{"compound": "Am2Ra3O5Te", "space_group": "Pmmm, #47", "method": "DFT (r2SCAN)", "absolute local spin moment on Am including SOC [Bohr magnetons]": 4.98}
{"compound": "Pt9V2Mg", "space_group": "P4/mmm, #123", "method": "DFT (r2SCAN)", "absolute local spin moment on V including SOC [Bohr magnetons]": 1.37}
{"compound": "CoPu3", "space_group": "Cmcm, #63", "method": "DFT (r2SCAN)", "absolute local spin moment on Co including SOC [Bohr magnetons]": 1.15}
{"compound": "Co3Pt", "space_group": "P4/mmm", "method": "DFT (r2SCAN)", "absolute local spin moment on Pt including SOC [Bohr magnetons]": 0.33, "net spin magnetic moment including spin–orbit interaction [μB per formula unit]": 6.16}
{"compound": "Pt8PdRh4", "space_group": "C2/m, #12", "method": "DFT (r2SCAN)", "absolute local spin moment on Rh including SOC [Bohr magnetons]": 0.81, "absolute local spin moment on Pd including SOC [Bohr magnetons]": 0.25, "absolute local spin moment on Pt including SOC [Bohr magnetons]": 0.29, "net spin magnetic moment including spin–orbit interaction [μB per formula unit]": 5.62}
{"compound": "PuNiBaO6", "space_group": "C2/c, #15", "method": "r²SCAN+U", "absolute local spin moment on Ni including SOC [Bohr magnetons]": 0.98, "absolute local spin moment on Pu including SOC [Bohr magnetons]": 1.14, "absolute local spin moment on O including SOC [Bohr magnetons]": 0.10}
{"compound": "MnCoRuSn", "space_group": "F-43m", "method": "DFT (r2SCAN)", "absolute local spin moment on Mn including SOC [Bohr magnetons]": 3.70, "absolute local spin moment on Co including SOC [Bohr magnetons]": 1.44}
{"compound": "PtRb2FrO2", "space_group": "Pnnm, #58", "method": "r²SCAN+rVV10", "absolute local spin moment on Pt including SOC [Bohr magnetons]": 0.29, "absolute local spin moment on O including SOC [Bohr magnetons]": 0.16}
{"compound": "PaSc3Na3Se8", "space_group": "R-3m, #166", "method": "r²SCAN+rVV10", "absolute local spin moment on Pa including SOC [Bohr magnetons]": 0.82}
{"compound": "Am3AcN4", "space_group": "Cmmm, #65", "method": "DFT (r2SCAN)", "absolute local spin moment on N including SOC [Bohr magnetons]": 0.30, "net spin magnetic moment including spin–orbit interaction [μB per formula unit]": 17.49}
{"compound": "Ir5MnNb2", "space_group": "Amm2, #38", "method": "DFT (r2SCAN)", "absolute local spin moment on Mn including SOC [Bohr magnetons]": 3.47}
{"compound": "Pu3CrNa3S8", "space_group": "R-3m, #166", "method": "DFT (r2SCAN)", "absolute local spin moment on Cr including SOC [Bohr magnetons]": 2.88, "absolute local spin moment on Pu including SOC [Bohr magnetons]": 4.33, "net spin magnetic moment including spin–orbit interaction [μB per formula unit]": 16.56}
{"compound": "CuNpBr6", "space_group": "C2", "method": "r²SCAN+rVV10", "absolute local spin moment on Cu including SOC [Bohr magnetons]": 0.45, "absolute local spin moment on Np including SOC [Bohr magnetons]": 2.74}
{"compound": "Ru3CoHf4", "space_group": "Pmmm, #47", "method": "DFT (r2SCAN)", "absolute local spin moment on Co including SOC [Bohr magnetons]": 1.49, "net spin magnetic moment including spin–orbit interaction [μB per formula unit]": 1.19}
{"compound": "Pt5VMg4", "space_group": "P4/mmm, #123", "method": "DFT (r2SCAN)", "absolute local spin moment on V including SOC [Bohr magnetons]": 1.64}
{"compound": "AuPtV6", "space_group": "Pm-3, #200", "method": "DFT (r2SCAN)", "absolute local spin moment on V including SOC [Bohr magnetons]": 0.86}
{"compound": "Zr3TaZn8", "space_group": "R3m", "method": "DFT (r2SCAN)", "absolute local spin moment on Ta including SOC [Bohr magnetons]": 0.26}
{"compound": "UCeNa2Se4", "space_group": "P2/m, #10", "method": "r²SCAN+rVV10", "absolute local spin moment on Ce including SOC [Bohr magnetons]": 1.01, "absolute local spin moment on U including SOC [Bohr magnetons]": 2.49}
{"compound": "BaCuMnTe3", "space_group": "Cmcm", "method": "r²SCAN+rVV10", "absolute local spin moment on Mn including SOC [Bohr magnetons]": 4.27, "net spin magnetic moment including spin–orbit interaction [μB per formula unit]": 4.18}
{"compound": "UPd2Cs2Se4", "space_group": "C2/m, #12", "method": "r²SCAN+rVV10", "absolute local spin moment on U including SOC [Bohr magnetons]": 1.58, "net spin magnetic moment including spin–orbit interaction [μB per formula unit]": 1.25}
{"compound": "PuAgO4", "space_group": "Cmmm, #65", "method": "DFT (r2SCAN)", "absolute local spin moment on Pu including SOC [Bohr magnetons]": 1.22}
{"compound": "OsKSbO6", "space_group": "Imma, #74", "method": "DFT (r2SCAN)", "absolute local spin moment on Os including SOC [Bohr magnetons]": 0.80, "net spin magnetic moment including spin–orbit interaction [μB per formula unit]": 1.89}
{"compound": "Cu2PtMn", "space_group": "P4/mmm, #123", "method": "DFT (r2SCAN)", "absolute local spin moment on Mn including SOC [Bohr magnetons]": 4.06, "absolute local spin moment on Pt including SOC [Bohr magnetons]": 0.24, "net spin magnetic moment including spin–orbit interaction [μB per formula unit]": 4.66}
{"compound": "TlCu(SeO4)(OH)", "space_group": "P21/m", "method": "DFT (r2SCAN)", "absolute local spin moment on Cu including SOC [Bohr magnetons]": 0.69}